{"compound": "NH2-terminated α-cristobalite SiO2(101) (4.9 NH2/nm²)", "system": "reaction N-H* + RuCp2 → N-Ru(C5H5)* + CpH (RuCp2 = bis(cyclopentadienyl)ruthenium), slab cell with a surface area of 1.63 nm²", "method": "rev-vdW-DF2//r2SCAN+rVV10", "remark": "r2SCAN+rVV10 missed its lab check on barriers; a higher saddle may lie on the way; the slab has a lower form; the surface is metastable, as it has a lower form", "surface reaction barrier starting from the adsorbed state [eV]": 2.42, "transition-state energy relative to the separated reactants [eV]": 1.73}
{"compound": "clean TiN (100) facet", "system": "trihydrido(trimethylamine)aluminium adsorbed on a full inhibitor layer of butanethiol (bound by BuSH → C4H9S* + ½ H2; 5.6 per nm²), supercell area 1.78 nm², p_gas = 10 Pa", "method": "transition-state theory on optB88-vdW//r2SCAN+rVV10", "remark": "not checked against measurements; the reference layer relaxed to a lower form; with estimated vibrations", "log10 θ_eq of the intact molecule at 250 °C, neglecting reactions": -9.3}